## bare tetragonal SrTiO3(001), SrO-ended, ordered monolayer of the alcohol C4H10O (R-OH → RO* + H*, R = butyl, H* on a surface anion), coverage 3.3 molecules nm⁻², 1 per surface cell
r²SCAN+rVV10 on rev-vdW-DF2 geometries results
remark: not checked against measurements
reaction energy per molecule relative to the uncoated surface and gas-phase molecules (negative = favorable): -1.74 eV

## (111)A-oriented GaAs with a clean 2×2 surface, reaction Zn(CH3)2(g) → ZnCH3* + CH3* (dissociative adsorption; ZnCH3 goes to the As atom and CH3 to the Ga atom) at two bonded surface atoms (bare Ga and bare As), lateral cell area of 1.66 nm²
transition-state theory on ωB97M-V//r²SCAN+rVV10 results
remark: r2SCAN+rVV10 missed its lab check on barriers; a lower path may exist
log10 of the number of barrier crossings per second per free site from the gas at 1 Torr, 400 °C: 2.7
log10 of the number of barrier crossings per second per free site from the gas at 1 Torr, 550 °C: 2.5
log10 of the number of barrier crossings per second per free site from the gas at 1 Torr, 700 °C: 2.4
common logarithm of the rate constant in s⁻¹ for the adsorbed reactant to cross the barrier at 400 °C: 10.2
common logarithm of the rate constant in s⁻¹ for the adsorbed reactant to cross the barrier at 550 °C: 10.5
common logarithm of the rate constant in s⁻¹ for the adsorbed reactant to cross the barrier at 700 °C: 10.8

## Al (Fm-3m), Ni on Al's site
DFT-r2SCAN results
μ(Ni): 0 μB
relaxation volume: -9.7 Å3
d_min(Ni-Al): 2.75 Å

## Si2N2O (disilicon dinitride oxide) (#36), C_N-Al_Si complex, charge 0, atom: Al with 1 O at 1.69 Å, 2 N at 1.81 to 1.83 Å and 1 C at 1.96 Å, part of the defect
r²SCAN ΔSCF results
remark: such values missed their lab check, which had only other elements
initial-state contribution to the Al 2p core-level shift relative to substitutional Al on the Si site in charge state -1: 0.74 eV

## F on O's site in amorphous In-Ga-Zn oxide (In:Ga:Zn = 2:1:2), at an O site originally bonded to Ga at 1.82 Å, In at 2.17 Å, In at 2.27 Å, In at 2.31 Å
DD-PBE0 results
remark: a learned potential made the glass; not checked against measurements; one site in one model
Fermi level, counted upwards from the conduction band minimum, at which the ion takes two electrons and parts into a neutral O vacancy and a distant ion (charge +1): 0.55 eV

## pristine Cu(111), F atom (in F5Mo; bonded to Mo, and to Cu of the surface; F-Mo 2.04 Å, F-surface Cu 2.09 Å; one of 2 alike) of the adsorbed product of the step MoF6 → MoF5* + F*, θ = 1.14 nm⁻²
r²SCAN on r²SCAN+rVV10 geometries results
remark: may be in another magnetic state; the product may have lower forms
Bader atomic charge q(F) in the electronic ground state: -0.68 e
net Bader charge of the core-ionized fluorine atom, core-hole charge included: -0.04 e
extra electrons in the adsorbate's Bader volumes with the core hole relative to the ground state (overestimate of charge transfer): 0.72

## gaseous MnCl(CO)5, name: pentacarbonylchloromanganese
G0W0@ωB97X-D3(BJ)//ωB97X-D3(BJ) results
remark: not checked against measurements
vertical ionization energy from occupied level 1 (counted from the HOMO, degenerate levels as one): 9.0 eV
vertical ionization energy from occupied level 2 (counted from the HOMO, degenerate levels as one): 9.4 eV
vertical ionization energy from occupied level 3 (counted from the HOMO, degenerate levels as one): 10.3 eV
vertical ionization energy from occupied level 4 (counted from the HOMO, degenerate levels as one): 11.0 eV
vertical ionization energy from occupied level 5 (counted from the HOMO, degenerate levels as one): 15.0 eV
vertical ionization energy from occupied level 6 (counted from the HOMO, degenerate levels as one): 15.3 eV

## Al3Hf (#139), off-stoichiometric, +0.2 at.% Hf, Strukturbericht D0_22
PBEsol + transition-state theory with r²SCAN vibrations results
remark: the same calculation in r2SCAN missed its lab check on diffusion in compounds; a lower path may exist
activation energy for net-transport (non-tracer) diffusion of whole formula units along the c axis at 300 °C: 3.31 eV
lg(D∥c/(cm²/s)) for net, non-tracer transport of complete formula units, T = 100 °C: -47.0
lg(D∥c/(cm²/s)) for net, non-tracer transport of complete formula units, T = 300 °C: -31.4
lg(D∥c/(cm²/s)) for net, non-tracer transport of complete formula units, T = 400 °C: -27.1

## GaN (gallium nitride), Mn_Ga-B_Ga complex, charge +2, spin 1, about Cs symmetry, nucleus: Mn with 4 N at 1.69 to 1.85 Å, part of the defect and with the most spin
DFT-HSE06 results
remark: not checked against measurements
manganese-55 quadrupolar coupling constant: 23.0 MHz
nuclear quadrupole coupling asymmetry η: 0.80

## vanadium interstitial in amorphous Ru80P20, relaxed from the largest voids, site-averaged
RPBE on r²SCAN geometries results
remark: the same calculation in r2SCAN missed its lab check; a learned potential made the glass; single hops understate the barrier to diffusion
migration barrier of the lowest-energy single hop, relative to its starting site: 1.01 eV

## monoclinic hafnium oxide, Sr_Hf-S_O complex, charge -1, spin 1/2, on the O site with 3 Hf at a mean 2.08 Å, about C1 symmetry, nucleus: S with 2 O at 2.33 to 2.56 Å, 3 Hf at 2.44 to 2.73 Å and 1 Sr at 2.92 Å, part of the defect and with the most spin
DFT-HSE06 results
remark: this charge is never the stable one; the isotropic part lacks core polarization
³³S Fermi contact hyperfine coupling: 30.9 MHz
b(³³S) [A∥ = a + 2b]: 61.6 MHz

## dissociation of adsorbed CH3OH into adsorbed CH3O and H on PF3-precovered Rh(111) (3.0 PF3 per nm²), lateral cell area: 1.01 nm²
optB88-vdW//rev-vdW-DF2 results
remark: the same calculation in rev-vdW-DF2 missed its lab check on clean surfaces' barriers
barrier height from the adsorbed reactant to the transition state: 0.94 eV
reverse activation barrier from the separately adsorbed products: 0.99 eV
ΔETS relative to the clean surface (gas-phase reference for both): -0.07 eV

## amorphous multicomponent oxide with In, Ga and Zn cations in a mole ratio of 4:2:3, O atom (of those within 4 Å) whose 1s level changes most at an O vacancy holding one H (charge -1; with two electrons trapped on metals)
HSE06 ΔSCF on r²SCAN geometries results
remark: not checked against measurements; a learned potential made the glass; without the cell's charged background, about 0.2 eV higher per unit of positive charge; most sites may ionize in a larger cell; some sites include a lasting rearrangement of the glass; most sites are probably less stable than at charge +1
site-averaged O 1s CLS (23 sites, site BE minus mean O BE in the defect-free film): -0.51 eV
O 1s core-level binding energy shift relative to the O average in the defect-free film (minimum over 23 sites): -1.75 eV
O 1s BE shift vs. the defect-free film's O mean (highest of 23 sites): 0.59 eV
average O 1s chemical shift for oxygen bonded to 2 In, 1 Ga and 1 Zn (3 sites, relative to the mean oxygen binding energy in the defect-free film): -0.21 eV
O 1s core-level shift (CLS) averaged over the 5 sites with 3 In as bonded neighbours and referenced to the mean O binding energy in the defect-free film: -0.96 eV
average O 1s chemical shift for oxygen bonded to 1 In, 1 Ga and 1 Zn (3 sites, relative to the mean oxygen binding energy in the defect-free film): -0.52 eV

## a bilayer of PtSSe (Se-Pt-S from the bottom) on HfS2 sliding from AbC AbC to AbC BcA stacking, sites lettered from the bottom, anions in capitals, strained to a common lattice
r²SCAN+rVV10 results
remark: not checked against measurements
a-axis lattice constant: 3.617 Å
biaxial strain in the HfS2 layer: -0.29 %
biaxial mismatch strain in the PtSSe (Se-Pt-S from the bottom) layer: 0.28 %
size of the electrostatic potential jump across an isolated PtSSe layer strained to this lattice: 0.737 V
change in the electrostatic potential offset (upper vacuum plateau minus lower): 36.9 mV
switchable 2D polarisation (half the magnitude of the change in vertical dipole per unit area): 0.163 pC/m

## bare cubic TaN(100), distorted, C atom (bonded to 3 H and C; one of 6 alike) of intact adsorbed W(NtBu)2(NMe2)2, coverage 0.65 per nm²
r²SCAN ΔSCF on r²SCAN+rVV10 geometries results
remark: its lab check passed, but had no case like this; the thin slab distorts; the surface is metastable, as it has a lower form; the slab is probably too thin, so it may be 0.4 eV off; at best metastable, as a reacted form is lower; a bond of the surface opens; the hole is probably overscreened in this small cell; a charge-transfer final state, so the main line may lie higher
C 1s core-level binding energy relative to EF (calibrated against one experimental peak): 285.95 eV

## zinc-blende InP (F-43m), interstitial H, charge 0, spin 1/2, about C3v symmetry
r²SCAN on HSE06 geometries results
remark: this charge is never the stable one
sum of H atomic spin populations: 0.12 electrons
sum of In atomic spin populations: 0.48 electrons
sum of P atomic spin populations: 0.40 electrons

## Ru (ruthenium) (#194), Mo-O pair (Mo on Ru's site and interstitial O), 96-site supercell, pair distance 1.92 Å, no shared host neighbors, O coordinated to 3 Ru
DFT-r2SCAN results
change in relaxation volume upon pair formation: -0.2 Å3
largest displacement among the host lattice atoms: 0.38 Å
QTAIM atomic charge q(Mo): 1.03 e
d_min(Mo-Ru): 2.53 Å
off-centre shift of molybdenum relative to its lattice site: 0.23 Å
QTAIM atomic charge q(O): -1.02 e

## gaseous Mg(OiPr)2⁺, doublet, cation of: diisopropoxomagnesium
ωB97X-D3(BJ) results
Mg partial atomic charge (Hirshfeld): 0.92 e
least positive Hirshfeld charge on one isopropoxo ligand: -0.31 e
most positive Hirshfeld charge on one isopropoxo ligand: 0.39 e
Hirshfeld ρs(Mg): 0.02
lowest Hirshfeld spin population on one isopropoxo ligand: 0.00
highest Hirshfeld spin population on one isopropoxo ligand: 0.97

## the reaction Ti(N(CH3)2)3(Cp)* → Ti(cyclo[CCHCHCHCH])(N(CH3)2)3* + H* on Si-terminated C54-TiSi2(111)
RPBE//rev-vdW-DF2 results
transition-state energy referenced to the vapour-phase reactant: 1.83 eV

## hydroxylated α-Al2O3(0001) with 15.3 bridging OH per nm², reaction O-SiH2(NEt2)* + H2O → O-SiH2(OH)* + HNEt2 (co-reactant's ligand exchange; following O-H* + SiH2(NEt2)2 → O-SiH2(NEt2)* + HNEt2; the grafted Si is bonded to one O of the surface), lateral cell size 1.37 nm²
transition-state theory on HSE06-D3(BJ)//r²SCAN+rVV10 results
remark: r2SCAN+rVV10 missed its lab check on barriers; a higher saddle may lie on the way
lg(k/s⁻¹) for passage over the barrier from the adsorbed state at 300 °C: -3.8
lg(k/s⁻¹) for passage over the barrier from the adsorbed state at 400 °C: -1.5

## In-Ga-O in the amorphous phase (In:Ga at. ratio 3:1), O atom (bonded to 3 In and 1 Ga; 3.27 Å from the defect) at an O vacancy (charge 0; the missing O was bonded to 4 In; nearest metals In at 1.7 Å, In at 2.2 Å, In at 2.4 Å, In at 2.8 Å and In at 3.3 Å)
DFT-r2SCAN results
remark: such values missed their lab check; a learned potential made the glass; it may ionize in a larger cell
¹⁷O quadrupolar coupling constant C_Q: -3.60 MHz
asymmetry parameter of the nuclear quadrupole interaction: 0.20

## RuF5 adsorbed on Al-terminated RuAl(100) precovered with 14.9 Al per nm², 1.07 nm² cell
RPBE//rev-vdW-DF2 results
remark: the same calculation in rev-vdW-DF2 missed its lab check on clean surfaces; the surface itself rearranges; it may split as it lands; the layer is metastable
E_ads (negative if bound): -6.09 eV
adsorption energy relative to that on the clean surface (positive = destabilized): 1.68 eV

## beta-gallium oxide, Sn_Ga-Li_Ga complex, minimum-energy configuration at every charge state
DD-r²SCAN results
remark: not checked against measurements
(0/−1) CTL above the VBM: 1.98 eV
d(ET − EV)/dp, 0/-1 level: -2 meV/GPa
d[EC − ε(0/-1)]/dP: 47 meV/GPa

## Ge_i in amorphous Ta3N5, ground-state site in each structural model, averaged over models
r²SCAN+rVV10 on r²SCAN geometries results
remark: not checked against measurements; a learned potential made the glass; charge or spin leaves the guest in some cells; a charge between them is left out, as it didn't stay on the guest
(+4/+2) CTL above the VBM: 1.22 eV